Calculated properties

crystal	space group	theory	result
tetragonal Sr3FeO4F	I4/mcm, tetragonal	r2SCAN+U	elastic stiffness C11 146 GPa; elastic stiffness C12 60.5 GPa; elastic stiffness C13 61.9 GPa; elastic stiffness C33 191 GPa; elastic stiffness C44 54.2 GPa; elastic stiffness C66 55.2 GPa
orthorhombic CrAsS3	Pnma, orthorhombic	r2SCAN+rVV10	elastic stiffness C11 50.8 GPa; elastic stiffness C12 31.2 GPa; elastic stiffness C13 22.1 GPa; elastic stiffness C22 137 GPa; elastic stiffness C23 23.5 GPa; elastic stiffness C33 37.8 GPa